With r2SCAN+rVV10, we obtain for VBrCl in Pc a formation energy of -1.5 eV atom⁻¹.

With G0W0@r2SCAN, we obtain for monoclinic K₂AgAuCl₆ in C2/m, #12 an offset of the lowest direct bandgap above the fundamental bandgap in one-shot GW before excitonic corrections of 0.08 eV.

Calculations on OsTaTe4 in C2/m with r2SCAN+rVV10 yield a volume per atom of 27 Å^3/atom.

Calculations on NaCuZrS3 in Cmcm with DFT (r2SCAN) yield a mass per unit volume of 3.87 g cm⁻³, an energy relative to competing phases of -17 meV per atom and an atomisation energy per atom of 4.67 eV atom⁻¹.

With DFT (r2SCAN), we obtain for hexagonal RbFe₂F₇ in P-62m, #189 a magnetization μ_0M (r2SCAN) of 0.00 T.

Calculations on orthorhombic Mn₄Si in Immm, #71 with DFT (r2SCAN) yield a formation energy of -0.1 eV atom⁻¹.

Calculations on orthorhombic AgNiPt₂O₆ in Pbam, #55 with the learned potential PET-OMATPES, at its own relaxed structure and not DFT's yield an equilibrium volume predicted by a machine-learned interatomic potential of 11.38 Å^3/atom, a ML-potential energy of formation for structures optimised with the same potential of -0.585 eV atom⁻¹ and a MLIP energy above competing phases (MLIP-relaxed structures) of 78 meV per atom.

With DFT (PBE), we obtain for hexagonal LiCaAs in P6₃/mmc, #194 a magnetic moment per atom of 0.0 μ_B/atom.

Calculations on Sr2YPO6 in Fm-3m with DFT (r2SCAN) yield a magnetic moment per atom of 0.0 μ_B/atom.

With DFT (r2SCAN), we obtain for rhombohedral CoIr₃Be₃ in R-3, #148 a formation energy of -0.4 eV atom⁻¹.

Calculations on Rb3TiCl2F4 in P4/mmm with r2SCAN+U yield a volume per atom of 22 Å^3/atom.

Calculations on cubic Cs₂AgIrCl₆ in Fm-3m, #225 with DFT (PBE) yield a computed band-gap energy of 0.5 eV.

Calculations on cubic LuCo₄Cd in F-43m, #216 (double counting: fixed, kelvin: 600) with PBEsol+DMFT at 600 K with a fixed double counting, paramagnetic yield a charge gap of the paramagnetic DMFT solution of 0.0 eV, a DFT+DMFT mass enhancement factor of 2.2, a DMFT-calculated electronic heat capacity coefficient per f.u. of 83.7 mJ/(mol K²), a largest PM-state long-lived site magnetic moment along one axis calculated with DMFT of 0.7 Bohr magnetons and a largest instantaneous local magnetic moment along one axis from DMFT of 1.55 Bohr magnetons.

Calculations on Ca2Y2BeN4 in C2/m with DFT (r2SCAN) yield a magnetic moment per atom of 0.0 μ_B/atom.

Calculations on Cs2AsCl5 in Cmcm with r2SCAN+rVV10 yield a magnetic moment per atom of 0.0 μ_B/atom.

Calculations on Cs2MnAt4 in I-42m with r2SCAN+rVV10 (remark: the magnetic order is undecided) yield a magnetic moment per atom of 0.7 μ_B/atom.

With r2SCAN+rVV10, we obtain for monoclinic NdTaO₄ in P2₁/c, #14 a shear modulus of elasticity of 61 GPa and a Young's modulus (Y) of 162 GPa.

With r2SCAN+rVV10, we obtain for hexagonal LuBiCl₆ in P-6, #174 a mass per unit volume of 5.14 g cm⁻³, an energy relative to competing phases of 34 meV per atom and an atomisation energy per atom of 3.76 eV atom⁻¹.

With r2SCAN+rVV10, we obtain for KCaBi in P4/nmm a bulk modulus B of 19 GPa.

Calculations on tetragonal La₂YP₂ in I4mm, #107 with DFT (r2SCAN) yield a volume per atom of 30 Å^3/atom.

With r2SCAN+rVV10, we obtain for hexagonal CsNb₃S₆ in P-62m, #189 a volume per atom of 26 Å^3/atom.

Calculations on cubic LiCl in Pa-3, #205 with r2SCAN0 yield a magnetic moment per atom of 0.0 μ_B/atom.

With DFT (PBE), we obtain for tetragonal BaCu₂As₂ in I4/mmm, #139 a volume per atom of 21 Å^3/atom.

Calculations on LiRh4As2 in R-3m with r2SCAN+rVV10 yield a computed band-gap energy of 0.0 eV.

As measured, ZnTe (F-43m) has a band gap of 2.28 eV (zincblende, 300 K). With r2SCANh, we obtain for ZnTe in F-43m a computed band-gap energy of 2.3 eV.

With DFT (PBE), we obtain for orthorhombic FeN₂ in Pnnm, #58 a mass per unit volume of 6.07 g cm⁻³, an energy relative to competing phases of 283 meV per atom, an atomisation energy per atom of 4.96 eV atom⁻¹ and an electronic DOS g(E_F) of 0.63 per eV per atom.

With DFT (r2SCAN), we obtain for BeHF in I-4m2 a formation energy of -1.7 eV atom⁻¹.

Calculations on tetragonal LaPtGa in I4₁md, #109 with DFT (r2SCAN) yield a magnetic moment per atom of 0.0 μ_B/atom.

With r2SCAN+U, we obtain for tetragonal Cs₂KMnF₆ in I4/mmm, #139 a volume per atom of 18 Å^3/atom.

Calculations on Tl2Ag2SnS4 in Ibam with DFT (r2SCAN) yield a volume per atom of 25 Å^3/atom.

With DFT (PBE), we obtain for MgB2C2 in Pbcn a computed band-gap energy of 1.0 eV.

With DFT (r2SCAN), we obtain for tetragonal CoS in P4/nmm, #129 an electronic DOS g(E_F) of 0.522 per eV per atom.